Simulation summary

Sc3Pd4In2 [P-3m1] was studied in r2SCAN, where its mean Bader effective charge Q_B of Sc equals 1.54 e, its mean Bader effective charge Q_B of Pd equals -1.15 e and its mean Bader effective charge Q_B of In equals -0.01 e. Within r2SCAN, the platinum germanide Pt7Ge [No. 225] is found to have a mean Bader effective charge Q_B of Pt of -0.12 e and a mean Bader effective charge Q_B of Ge of 0.82 e. Within r2SCAN+rVV10, the thallium bismuth indium telluride Tl3Bi2InTe6 [No. 12] is found to have a mean Bader effective charge Q_B of Tl of 0.44 e, a mean Bader effective charge Q_B of Bi of 0.82 e, a mean Bader effective charge Q_B of In of 0.92 e and a mean Bader effective charge Q_B of Te of -0.65 e. intermetallic Y4Au3Zn [No. 25] was studied in r2SCAN, where its mean Bader effective charge Q_B of Y equals 1.69 e, its mean Bader effective charge Q_B of Au equals -1.83 e and its mean Bader effective charge Q_B of Zn equals -1.24 e. Within r2SCAN, the niobium iron germanide Nb2Fe3Ge [No. 194] is found to have a mean Bader effective charge Q_B of Nb of 0.86 e, a mean Bader effective charge Q_B of Fe of -0.29 e and a mean Bader effective charge Q_B of Ge of -0.83 e. Si64F [No. 215] was studied in r2SCAN, where its mean Bader effective charge Q_B of Si equals 0.01 e and its mean Bader effective charge Q_B of F equals -0.85 e. the strontium nickel phosphide Sr2Ni8P [No. 38] was studied in r2SCAN, where its mean Bader effective charge Q_B of Sr equals 1.30 e, its mean Bader effective charge Q_B of Ni equals -0.23 e and its mean Bader effective charge Q_B of P equals -0.74 e. Within r2SCAN+rVV10, C17H18O4S [No. 4] is found to have a mean Bader effective charge Q_B of C of 0.02 e, a mean Bader effective charge Q_B of H of 0.09 e, a mean Bader effective charge Q_B of O of -1.28 e and a mean Bader effective charge Q_B of S of 3.24 e. Zr3CN2 [No. 71] was studied in r2SCAN, where its mean Bader effective charge Q_B of Zr equals 2.01 e, its mean Bader effective charge Q_B of C equals -2.18 e and its mean Bader effective charge Q_B of N equals -1.93 e. the lanthanum cobalt gallium boride LaCo2Ga2B [No. 123] was studied in r2SCAN, where its mean Bader effective charge Q_B of La equals 1.43 e, its mean Bader effective charge Q_B of Co equals -0.22 e, its mean Bader effective charge Q_B of Ga equals -0.22 e and its mean Bader effective charge Q_B of B equals -0.54 e. Within r2SCAN+U, the silver copper fluoride Ag2Cu2F5 [No. 74] is found to have a mean Bader effective charge Q_B of Ag of 0.75 e, a mean Bader effective charge Q_B of Cu of 1.11 e and a mean Bader effective charge Q_B of F of -0.74 e. the cobalt silicide Co5Si [No. 123] was studied in r2SCAN, where its mean Bader effective charge Q_B of Co equals -0.12 e and its mean Bader effective charge Q_B of Si equals 0.59 e. CoTi3S6 [P-31c] was studied in r2SCAN, where its mean Bader effective charge Q_B of Co equals 0.80 e, its mean Bader effective charge Q_B of Ti equals 1.78 e and its mean Bader effective charge Q_B of S equals -1.02 e. Within r2SCAN+rVV10, OsOF5 [Pnma] is found to have a mean Bader effective charge Q_B of Os of 3.12 e, a mean Bader effective charge Q_B of O of -0.49 e and a mean Bader effective charge Q_B of F of -0.53 e. Within r2SCAN+rVV10, the potassium thallium bromide KTlBr2 [No. 123] is found to have a mean Bader effective charge Q_B of K of 0.84 e, a mean Bader effective charge Q_B of Tl of 0.65 e and a mean Bader effective charge Q_B of Br of -0.75 e. Within r2SCAN, the uranium iron silicide U3Fe2Si7 [No. 65] is found to have a mean Bader effective charge Q_B of U of 1.39 e, a mean Bader effective charge Q_B of Fe of -0.82 e and a mean Bader effective charge Q_B of Si of -0.36 e.